compound	symmetry	system	theory	remark	result
gaseous FeI2(CO)2	-	name: dicarbonyldiiodoiron	ωB97X-D3(BJ)	a ground state's spin is unsure	Hirshfeld charge on the Fe atom 0.17 e; Hirshfeld charge on each I atom -0.23 e; Hirshfeld charge on each carbonyl ligand 0.14 e; Hirshfeld spin population on the Fe atom 3.49; Hirshfeld spin population on each I atom 0.22; Hirshfeld spin population on each carbonyl ligand 0.04
GeSi3	#115	Ag-on-Ge substitution, alloy with ordered site occupancies	r2SCAN meta-GGA	this charge state isn't settled; may be far off, from a poor partition	Bader charge of the Ag atom (defect charge +1) -0.44 e; Bader charge of the Ag atom (defect charge -1) -0.54 e
4H-SiC	-	pair made of a native C interstitial and a N interstitial, 4H polytype, charge +1, Cs symmetry, local vibrational mode: the highest of 5	RPBE at r2SCAN's lattice	-	harmonic wavenumber 1596 cm-1
gas-phase dissociative ionization e⁻ + SiF2(OMe) → SiF(OMe) + F⁺ + 2 e⁻	-	-	r2SCAN-D4//ωB97X-D3(BJ)	not checked against measurements	thermochemical threshold energy at 0 K 22.28 eV
cleavage of bromine from surface-bound MoBr4, with MoBr3 and Br both staying adsorbed, on Mo3Si(110) terminated by silicon	-	-	RPBE//rev-vdW-DF2	it probably has a faster way to split	activation barrier from the adsorbed reactant 0.31 eV; energy of the transition state relative to the gas-phase reactant -1.42 eV
uncovered (111) face of iridium	-	surface Ir atom (bonded to 9 Ir, and to 2 N of the adsorbate; 0.3 Å above the adsorbate-free surface's top heavy atom) beside the adsorbed product of the step N2H4 → NH2* + NH2* (N2H4 dissociates at its N-N bond), at a coverage of 0.98/nm²	RPBE ΔSCF on r2SCAN+rVV10 geometries	the product may have lower forms	core-level Ir 4f7/2 binding energy (from the Fermi level, calibrated to one measured line) 60.94 eV; core-level Ir 4f7/2 binding-energy shift (relative to the substrate's own line) 0.14 eV
Br-covered Cu(100) at a coverage of 1.0 Br atoms/nm², starting from the clean surface	-	reaction Br(g) → Br(surface), in-plane supercell area: 1.01 nm2	rev-vdW-DF2//r2SCAN+rVV10	r2SCAN+rVV10 missed its lab check	mean reaction energy (from zero up to this coverage) -3.21 eV
a regular Si-N bond near the interface of Si3N4 on Si(001)	-	0.5 Å into the Si from interface 1, total charge 0, reaction: Si-N + H2O → Si-OH + H-N	HSE06 + transition-state theory with a kT/h prefactor	one path at one site in one model; not checked against measurements	log10 of the zero-point-corrected reverse rate per second (at 125 °C) 4.1; log10 of the zero-point-corrected reverse rate per second (at 400 °C) 8.0
hydroxylated hexagonal La2O3(0001), with 10.0 OH per nm²	-	surface O atom (bonded to H and 2 La, and to Mo of the adsorbate; donating an H bond to O; 0.3 Å below the adsorbate-free surface's top heavy atom) beside the adsorbed product of the step O-H* + MoO2Cl2 → O-MoO2Cl* + HCl, coverage 0.83 per nm²	r2SCAN ΔSCF on r2SCAN+rVV10 geometries	its lab check passed, but had no case like this; one of several forms of this termination; the surface is metastable, as it has a lower form; the substrate's O line converged slowly; the product may have lower forms; a little less sure, as it converged slowly	core-level O 1s binding-energy shift (relative to the substrate's own line) 3.20 eV; final-state (screening) part of the O 1s shift (relative to the substrate's own line) 1.06 eV
c-CH2CH2CH2CH2CHCH/Mo(111)	-	-	rev-vdW-DF2	-	zero-point energy change on adsorption -0.08 eV; net Bader charge on the adsorbate -0.77 e; work function change on adsorption (one adsorbate per 1.2 nm²) -0.69 eV; highest harmonic wavenumber of the adsorbate 2972 cm-1
Si	#227	under uniaxial strain perpendicular to (100), in-plane lattice parameters fixed	r2SCAN meta-GGA	-	distance between the Si-Si neighbours that the load stretches most (at 33% tensile strain) 2.640 Å; distance between the Si-Si neighbours that the load stretches most (at 36% tensile strain) 2.668 Å
an isolated pair of neutral Al and Re atoms	-	lowest electronic state found, head-on collision, by centre-of-mass energy	scalar-relativistic Hartree-Fock	not checked against measurements	distance of closest approach (at 300 eV) 0.789 Å; distance of closest approach (at 1000 eV) 0.555 Å; distance of closest approach (at 3000 eV) 0.3861 Å
La5Ni6In11	#65	r2SCAN-relaxed structure, c < a < b	PBEsol + Boltzmann transport with a constant relaxation time	the same calculation in r2SCAN missed its lab check on Hall coefficients for a constant mean free path; so anisotropic that a polycrystal's value can lie far from the mean	ordinary weak-field Hall coefficient at 295 K (negative if electron-like) (field along a) -0.188 ×10⁻¹⁰ m³/C; ordinary weak-field Hall coefficient at 295 K (negative if electron-like) (field along b) 11.1 ×10⁻¹⁰ m³/C; ordinary weak-field Hall coefficient at 295 K (negative if electron-like) (field along c) 0.183 ×10⁻¹⁰ m³/C; ordinary weak-field Hall coefficient at 295 K (negative if electron-like) (averaged over directions) 3.69 ×10⁻¹⁰ m³/C
single gas-phase pair of neutral As and Au atoms	-	lowest-lying state found, unrestricted orbitals	scalar-relativistic r2SCAN	-	expectation value of S² (0.8 Å apart) 0.00; expectation value of S² (0.9 Å apart) 0.00; expectation value of S² (1 Å apart) 2.01; expectation value of S² (1.1 Å apart) 2.01; expectation value of S² (1.2 Å apart) 2.01; expectation value of S² (1.3 Å apart) 2.01
aqueous ([SbF3(OH)3]⁻ + 2 H⁺)/([SbF3(OH)]⁻ + 2 H2O) half-cell (n = 2)	-	-	r2SCAN-D4/SMD//B3LYP-D4 with no outer waters	the same calculation in ωB97M-V/SMD missed its lab check; the method's mean absolute error on like measurements is 0.26 V	standard reduction potential vs SHE 0.43 V
the gas-phase dissociation RuH(CO)4 → RuH(CO)3 + CO	-	-	ωB97M-V//ωB97X-D3(BJ)	not checked against measurements	bond dissociation energy at 0 K 1.26 eV
one tungsten atom adsorbed on the bare (001) face of β-phase Mo2N	-	-	transition-state theory on r2SCAN+rVV10 with rev-vdW-DF2's prefactor	this method missed its lab check on barriers; the adatom is metastable, as it's lower once it enters or rearranges the surface; the slab's magnetism may be an artefact	rate per path of hopping in the easiest direction (25 °C) 2.9e-07 s⁻¹; rate per path of hopping in the easiest direction (100 °C) 0.0018 s⁻¹; rate per path of hopping in the easiest direction (250 °C) 37 s⁻¹; rate per path of hopping in the easiest direction (400 °C) 9000 s⁻¹
non-crystalline In–Ga–Zn oxide with [In]:[Ga]:[Zn] = 3:2:1	-	Zn atom (neighbours O at 1.93, 1.96 and 2.05 Å; nearest metal Ga at 2.48 Å; 2.25 Å from the defect) at an O vacancy (charge +1; the missing O was bonded to 1 In, 1 Ga and 2 Zn; nearest metals Ga at 1.9 Å, Zn at 2.2 Å, Zn at 2.2 Å, In at 2.4 Å and In at 3.5 Å)	HSE06 on r2SCAN geometries	a learned potential made the glass; it may ionize in a larger cell; this form is never the stable one in HSE06	net s spin on the atom (in its PAW sphere) 0.076 electrons; net p spin on the atom (in its PAW sphere) 0.071 electrons; net d spin on the atom (in its PAW sphere) 0.010 electrons
gaseous MoMeF3	-	name: trifluoro(methyl)molybdenum	ωB97X-D3(BJ)	-	zero-point energy 1.139 eV; lowest harmonic wavenumber 112 cm-1; highest harmonic wavenumber 3138 cm-1
hydroxylated (-111) face of monoclinic-phase HfO2 bearing 2.3 terminal and 2.3 bridging OH groups per square nanometer	-	N atom (in C10H31N5Ta; bonded to 2 C and Ta; one of 4 alike) of reacted Ta(NMe2)5 (turned into C10H31N5Ta (with H from the slab, on Hf and O)), at a coverage of 0.76/nm²	HSE06 ΔSCF on r2SCAN+rVV10 geometries	not checked against measurements; other products may be lower	core-level N 1s binding-energy shift (relative to N bonded to 2 C and Ta in gaseous Ta(NMe2)5, the mean over its unlike such atoms) -0.57 eV
anatase TiO2 co-doped with 1 Ga and 1 Ta on Ti sites per 16 formula units	-	Pmm2 symmetry, lowest in energy of the configurations tested, relaxed at zero stress, axes as in ideal anatase (a ≤ b)	r2SCAN+rVV10	not checked against measurements; includes local shifts around the defects	mean polar displacement of Ti along a 0.000 Å; mean polar displacement of Ti along b 0.000 Å; mean polar displacement of Ti along c 0.002 Å; ionic polarization from formal charges 0.4 μC/cm²
amorphous Si2N2O surface model with NH2, OH and NH groups at respective areal densities of 1.7, 3.4 and 3.4 nm⁻²	-	reaction N-H* + Ru(EtCp)2 → N-Ru(EtCp)* + EtCpH (Ru(EtCp)2 = bis(ethylcyclopentadienyl)ruthenium), supercell area 1.18 nm², p_gas = 10 Pa	transition-state theory on rev-vdW-DF2//r2SCAN+rVV10	this method missed its lab check on sticking probabilities; an upper limit; its edge-sharing tetrahedra may be unusually reactive; one patch of a glass that a learned potential made; the slab has a lower form; with estimated vibrations	log10 of the net rate per site in s⁻¹, ignoring competing reactions (150 °C) -19.6; log10 of the net rate per site in s⁻¹, ignoring competing reactions (250 °C) -15.0; log10 of the net rate per site in s⁻¹, ignoring competing reactions (350 °C) -12.1; log10 of the net rate per site in s⁻¹, ignoring competing reactions (450 °C) -10.4
diffusion of the Ti self-interstitial along the coincidence interface of C54 TiSi2(001) with two sheets of graphene	-	matched at 1:4 surface cells, rotated by 0.1°, graphene strained by -2.8% and -3.4%, with a the shortest axis and c the longest	rev-vdW-DF2	the same calculation in r2SCAN missed its lab check; an idealized interface; the defect's lowest form includes an antisite, and might come apart	migration barrier (along [110]) 2.53 eV; migration barrier (in the plane, perpendicular to [110]) 2.37 eV
Zr6PtSb2	#189	crystal structure from r2SCAN	r2SCAN + Boltzmann transport with a constant mean free path	this method missed its lab check; so anisotropic that a polycrystal's value can lie far from the mean	apparent carrier density from the size of the mean Hall coefficient at 295 K 0.777 ×10²² cm⁻³; Hall mobility at 295 K per nm of mean free path 4.50 cm²/(V s)
InGaZnO4 (amorphous, low density, 5.53 g/cm³)	-	In atom (bonded to 5 O at 2.05 to 2.22 Å) (the lower in coupling of 2 such), pristine, quenched model 1	r2SCAN with semicore states	such values missed their lab check, which had only other elements; a learned potential made the glass	quadrupole coupling C_Q of ¹¹⁵In -217 MHz
Si at the Rh(111)/TiN(111) coincidence interface with Ti-terminated TiN	-	areal solute density 1/1.00 nm⁻², commensurate 16:13 surface cells, θ = 13.9°, ε(TiN) = -0.4%, -0.4%	DFT (PBEsol)	the same calculation in r2SCAN missed its lab check; an idealized interface, with no sites tried inside the TiN; the conductor would break within itself first	Rice-Wang change in the work of separation per solute atom (negative if embrittling) (solute on the Rh fracture surface) -0.63 eV
short-circuited capacitor of tetragonal P4mm BaTiO3(001) with TiN(001) electrodes	-	16 cation planes thick, ending in TiO2 below and BaO above, rock-salt TiN strained to fit the film, abrupt single-domain model, at the bottom electrode	PBEsol with a finer k-mesh on r2SCAN+rVV10 geometries	the same calculation in r2SCAN+rVV10 missed its lab check; the electrode is strained by up to 6.1%; carriers spilled into the film in r2SCAN+rVV10, so barriers and fields reflect a pinned band edge, not the interface; rough, as the potential in the film isn't linear; includes any change in the interface's bonding	change in the electron barrier on polarization switching (pointing away from the electrode minus toward it) 0.02 eV
corundum (Al2O3)	-	native O interstitial, charge +2, spin 1, about C1 symmetry, nucleus: O with 1 O at 1.33 Å and 1 Al at 1.87 Å, part of the defect and with the most spin	HSE06 hybrid DFT	a lower, rearranged state exists; the ground state is unsure	net p spin on the atom (in its PAW sphere) 0.635 electrons
reaction TaI5(g) + SiH2Cl2(g) → Ta(SiHCl2)I4(g) + HI(g)	-	-	transition-state theory with Eckart tunneling on r2SCAN-D4//ωB97X-D3(BJ)	not checked against measurements	log10 of the rate constant in cm³ molecule⁻¹ s⁻¹ (100 °C, high-pressure limit) -30.5; log10 of the rate constant in cm³ molecule⁻¹ s⁻¹ (200 °C, high-pressure limit) -27.4; log10 of the rate constant in cm³ molecule⁻¹ s⁻¹ (300 °C, high-pressure limit) -25.3; log10 of the rate constant in cm³ molecule⁻¹ s⁻¹ (400 °C, high-pressure limit) -23.8
fragmentation CHNH(a) → CH(a) + NH(a) on (10-11)-oriented ε-TaN with nitrogen termination	-	-	harmonic transition-state theory on r2SCAN+rVV10//rev-vdW-DF2	the same calculation in rev-vdW-DF2 missed its lab check on barriers	log10 of the forward rate constant in s⁻¹ (200 °C) -4.8; log10 of the forward rate constant in s⁻¹ (300 °C) -1.6; log10 of the forward rate constant in s⁻¹ (400 °C) 0.7; log10 of the backward rate constant in s⁻¹ (300 °C, per site at unit coverages) -10.4
clean (110) facet of W	-	reaction [C4H7O]* + HfI4 → I* + [C4H7O]HfI3* at a full inhibitor layer of butanal (bound by butanal → C4H7O* + ½ H2; 4.0 per nm²), 1.48 nm² periodic slab model	optB88-vdW//r2SCAN+rVV10	not checked against measurements; a product has no bond to the surface, and might desorb	reaction energy (from the separated reactants to the adsorbed products) -0.97 eV
amorphous In-Zn oxide (In:Zn = 1:1)	-	O atom (neighbours Zn at 2.06 Å (which has 4 O), Zn at 2.15 Å (5 O), In at 2.18 Å (6 O), In at 2.28 Å (5 O); 2.84 Å from the defect) at an O vacancy (charge +1; the missing O was bonded to 2 In and 1 Zn; nearest metals In at 1.9 Å, In at 2.0 Å, Zn at 2.1 Å, Zn at 3.4 Å and Zn at 3.4 Å)	LAK on r2SCAN geometries	a learned potential made the glass; it may ionize in a larger cell; this form is never the stable one in HSE06	net s spin on the atom (in its PAW sphere) 0.009 electrons; net p spin on the atom (in its PAW sphere) 0.070 electrons